Calculated properties

Stillinger-Weber (force field) run on CdHg₃Zn₂Se₆ [P1] finished: bulk modulus = 56 GPa
HSEsol+SOC run on SrTaN₂ [R3̄m], using the CaTaN₂ cell parameters finished: theoretical band gap = 0.00 eV
DFT-LDA run on Ca₃GaAsO₃ [P6₃/mmc] finished: electron effective mass = 0.16 m_e
DFT (PBEsol) run on ScLiO₂ [R3̄m] (remark: without LO-TO splitting) finished: highest zone-center phonon = 811 cm-1